Co3PdNi4 [C2/m] by SevenNet-0 (machine-learned potential) -> lowest ω_opt(Γ) (< 0 if imaginary) 107.0 cm⁻¹
Fe6GaGe [P4/mmm], +1.5% biaxial strain in the (001) plane by GGA-PBEsol -> lattice strain Δd/d0 of the (001) planes -2.167 %
PdAgZnCd [No. 216] by PET-OMat-S (machine-learned potential) -> ΔHf -0.23 eV atom⁻¹
ZnS [No. 186], -1.2% [112̄0] uniaxial strain by r²SCAN -> strain energy 0.990 meV atom⁻¹, applied uniaxial stress (σ > 0 for tension) -1.242 GPa
Sb₂B₂PAs₃ [No. 8] by HSE06 -> theoretical energy gap 0.00 eV
Ba₂AuAg₃Pb₄ [No. 115] by BEEF-vdW -> average volume per atom 30.9 Å³ per atom
VRh [No. 65] by GGA-PBEsol -> DOS near EF (about ±0.2 eV) 0.820 states/eV per atom, Fermi-surface average of vF 2.735 10⁵ m/s
Mn4FeRu3Ni4Sn4 [P-43m] by AM05 -> magnetic moment 1.15 Bohr magnetons per atom
VMoSiC₃ [No. 156] by PET-MAD-S 1.6 (machine-learned potential) -> bulk elastic modulus 212 GPa
GeSi₅ [No. 21] by MACE-MPA-0 (machine-learned potential) -> ΔHf 0.01 eV atom⁻¹
BaSrHgPb [No. 216] by GGA-PBEsol -> average volume per atom 34.3 Å³ per atom
SrMg₂Ir₄Si₄ [No. 121] by PET-MAD-S 1.6 (machine-learned potential) -> C44 73.40 GPa, Poisson's ratio νH in the Hill approximation 0.293, polycrystalline longitudinal sound velocity 5.176 km s⁻¹, speed of sound (shear waves, polycrystal) 2.801 km s⁻¹, Debye temperature ΘD from the average sound velocity 355.7 K
TiMnAs [P-62m], spins parallel by v2-sregTM (remark: doubtful: the average over energy may be far from the value at the Fermi level itself, and can even change the other way) -> DOS near EF (about ±0.2 eV) 0.585 states/eV per atom
SrTaNO₂ [No. 99] by SevenNet-l3i5 (machine-learned potential) -> C44 82.85 GPa, Poisson's ratio νH in the Hill approximation 0.264, polycrystalline longitudinal sound velocity 5.549 km s⁻¹, speed of sound (shear waves, polycrystal) 3.143 km s⁻¹, Debye temperature ΘD from the average sound velocity 434.6 K
ScSF [P4/nmm] by HSE06 -> theoretical energy gap 1.64 eV
AgSnGaF6 [P3], -0.75% biaxial strain in the (0001) plane by r2SCAN+rVV10 -> strain energy 0.846 meV atom⁻¹, average in-plane stress (tensile positive) -0.933 GPa
Ca₂MnO₃ [No. 71], +2.4% [010] uniaxial strain by LDA -> max. atomic spin moment ms 4.285 Bohr magnetons
ZrNbW₄Cr₂N₄ [No. 107], -1.2% [001] uniaxial strain by r²SCAN -> average volume per atom 11.7 Å³ per atom
Ba₄Cu₈SnBiAs₆ [No. 121] by PET-OMat-S (machine-learned potential) -> C44 36.05 GPa, Poisson's ratio νH in the Hill approximation 0.295, polycrystalline longitudinal sound velocity 3.819 km s⁻¹, speed of sound (shear waves, polycrystal) 2.059 km s⁻¹, Debye temperature ΘD from the average sound velocity 246.4 K
Hf₂ZrSe₄Te₂ [No. 8] by r2SCAN+D3(BJ) -> unit cell dimension a 19.90 angstrom, cell parameter along the b axis 3.831 angstrom, unit-cell parameter c 6.439 angstrom, ρ 6.897 g/cm³, average nearest-neighbor distance 2.707 angstrom, β angle of the conventional unit cell 90.24 °
Sr₃Tl [No. 123] by LDA (remark: doubtful: it relaxed to a cell whose proportions differ from the given one's by over 8%) -> ΔHf -0.30 eV atom⁻¹
Zr₃Si [No. 221] by HSE12 -> DOS near EF (about ±0.4 eV) 0.696 states/eV per atom
IrMn₃Ag₂ [No. 6], -3% (001) biaxial strain, out-of-plane dimension fixed by HSE06 -> DOS near EF (about ±0.2 eV) 0.380 states/eV per atom, spin polarization near EF -17.84 %, max. atomic spin moment ms 4.452 Bohr magnetons
TiAu₄ [No. 12] by HSE06 -> DOS near EF (about ±0.2 eV) 0.347 states/eV per atom, energy relative to the I4/m phase 54.05 meV atom⁻¹